First-principles data

Crystal, Symmetry, Case, Functional, Remark, Result
YZnSn, P63/mmc, "Pb substituting for Sn, 1 in 12", r²SCAN+SOC, doubtful: it includes the strain energy of another functional's geometry, substitutional energy 0.39 eV
tetragonal AlMg4Pd(100), #97, film thickness 16.8 Å, PBEsol, -, density of electronic states g(E) within roughly 0.2 eV on either side of the Fermi level 0.445 states/eV per atom
trigonal CO2Ti6, #162, "neutral point defect Va(O), 27 atoms per supercell", r2SCAN, -, mean radial shift ⟨Δr⟩ of the defect's first neighbours (negative if inward) 0.032 Å; maximum host-atom displacement 0.041 Å
tetragonal CoCu2Pt, #119, -, r2SCAN, "doubtful: the run may have ended in a false, metastable or unconverged electronic or spin state", density of electronic states g(E) within roughly 0.2 eV on either side of the Fermi level 1.050 states/eV per atom; Fermi-surface average of vF 2.583 10⁵ m/s; DOS spin polarization near EF -75.64 %; maximum atom-resolved spin moment 2.108 μ_B